DFT results

Formula & System & Method & Remark & Result \\
\hline
a-InGaZnO4 (low density, 5.24 g/cc) & In atom (neighbours O at 2.07, 2.15, 2.21, 2.22, 2.24 and 2.27 Å; nearest metal Ga at 3.04 Å; 3.03 Å from the defect) at interstitial H (charge 0; as H on metal; nearest metals Zn at 1.7 Å, Zn at 1.8 Å, In at 3.0 Å, Zn at 3.1 Å and Ga at 3.5 Å) & r2SCAN & a learned potential made the glass; the structure isn't a minimum in HSE06; this form is never the stable one in HSE06 & s contribution to the local spin moment in the PAW sphere -0.001 electrons; on-site p spin magnetisation within the PAW radius -0.001 electrons; n_d↑ − n_d↓ in the atom's PAW sphere 0.000 electrons \\
amorphous In-Ga-Zn oxide (In:Ga:Zn = 1:4:1) & In atom (neighbours O at 2.10, 2.14, 2.18, 2.19 and 2.28 Å; nearest metal Ga at 2.97 Å; 5.08 Å from the defect) at an O vacancy (charge +1; the missing O was bonded to 1 In and 2 Ga; nearest metals In at 1.6 Å, Ga at 2.6 Å, Ga at 3.1 Å, Zn at 3.3 Å and Ga at 3.4 Å) & HSE06 on r²SCAN geometries & a learned potential made the glass; this form is never the stable one in HSE06 & s contribution to the local spin moment in the PAW sphere 0.002 electrons; on-site p spin magnetisation within the PAW radius 0.000 electrons; n_d↑ − n_d↓ in the atom's PAW sphere 0.000 electrons \\
am-Ga2O3 & Ga atom (neighbours O at 1.82, 1.88 and 1.88 Å; nearest metal Ga at 3.15 Å; 1.83 Å from the defect) with the most spin in its sphere at an O vacancy (charge +1; the missing O was bonded to 3 Ga; nearest metals Ga at 1.8 Å, Ga at 1.9 Å, Ga at 2.2 Å, Ga at 3.4 Å and Ga at 3.5 Å) & LAK on r²SCAN geometries & a learned potential made the glass; this form is never the stable one in HSE06 & s contribution to the local spin moment in the PAW sphere 0.130 electrons; on-site p spin magnetisation within the PAW radius 0.116 electrons; n_d↑ − n_d↓ in the atom's PAW sphere 0.005 electrons \\
amorphous In-Zn-O with In:Zn = 1:3 & Zn atom (neighbours O at 1.90, 2.06, 2.09 and 2.10 Å; H at 1.72 Å; nearest metal Zn at 2.86 Å; 1.72 Å from the defect) at interstitial H (charge 0; as H on metal; nearest metals Zn at 1.7 Å, Zn at 2.0 Å, Zn at 2.0 Å, Zn at 2.7 Å and Zn at 3.1 Å) & LAK on r²SCAN geometries & a learned potential made the glass; the structure isn't a minimum in HSE06; this form is never the stable one in HSE06 & s contribution to the local spin moment in the PAW sphere 0.008 electrons; on-site p spin magnetisation within the PAW radius 0.005 electrons; n_d↑ − n_d↓ in the atom's PAW sphere 0.066 electrons \\
non-crystalline In–Ga–Zn oxide with [In]:[Ga]:[Zn] = 3:1:2 & In atom (neighbours O at 2.02, 2.15, 2.23 and 2.45 Å; nearest metal In at 3.21 Å; 1.73 Å from the defect) with the most spin in its sphere at an O vacancy (charge +1; the missing O was bonded to 2 In, 1 Ga and 1 Zn; nearest metals In at 1.7 Å, In at 1.9 Å, Ga at 2.2 Å, Zn at 3.0 Å and Ga at 3.4 Å) & LAK on r²SCAN geometries & a learned potential made the glass; it may ionize in a larger cell; this form is never the stable one in HSE06 & s contribution to the local spin moment in the PAW sphere 0.106 electrons; on-site p spin magnetisation within the PAW radius 0.073 electrons; n_d↑ − n_d↓ in the atom's PAW sphere 0.005 electrons \\
non-crystalline In–Ga–Zn oxide with [In]:[Ga]:[Zn] = 1:1:4 & Ga atom (neighbours O at 1.83, 1.85, 1.85 and 1.87 Å; nearest metal In at 2.86 Å; 3.19 Å from the defect) at interstitial H (charge 0; as H on metal; nearest metals Zn at 1.7 Å, Zn at 1.8 Å, Ga at 3.1 Å, Ga at 3.2 Å and Zn at 3.7 Å) & r2SCAN & a learned potential made the glass; the structure isn't a minimum in HSE06; this form is never the stable one in HSE06 & s contribution to the local spin moment in the PAW sphere -0.002 electrons; on-site p spin magnetisation within the PAW radius -0.003 electrons; n_d↑ − n_d↓ in the atom's PAW sphere 0.003 electrons \\
amorphous In-Ga-Zn oxide (In:Ga:Zn = 2:1:3) & In atom (neighbours O at 2.11, 2.17, 2.18, 2.19, 2.21 and 2.23 Å; nearest metal Zn at 2.88 Å; 3.48 Å from the defect) at an O vacancy holding one H (charge 0; as H on metal; the missing O was bonded to 2 In and 2 Zn; nearest metals Zn at 1.9 Å, In at 2.0 Å, Zn at 2.0 Å, In at 2.5 Å and In at 3.5 Å) & HSE06 on r²SCAN geometries & a learned potential made the glass; it may ionize in a larger cell; this form is never the stable one in HSE06 & s contribution to the local spin moment in the PAW sphere 0.002 electrons; on-site p spin magnetisation within the PAW radius 0.000 electrons; n_d↑ − n_d↓ in the atom's PAW sphere 0.000 electrons \\
amorphous In-Ga-Zn oxide (In:Ga:Zn = 2:3:1) & O atom (neighbours Ga at 1.85 Å (which has 4 O), Zn at 1.92 Å (4 O), In at 2.08 Å (4 O); 3.16 Å from the defect) at an O vacancy holding one H (charge 0; as H on metal; the missing O was bonded to 1 In and 2 Ga; nearest metals Ga at 1.9 Å, In at 1.9 Å, Ga at 2.1 Å, Ga at 3.1 Å and Ga at 3.6 Å) & LAK on r²SCAN geometries & a learned potential made the glass; this form is never the stable one in HSE06 & s contribution to the local spin moment in the PAW sphere 0.006 electrons; on-site p spin magnetisation within the PAW radius 0.045 electrons \\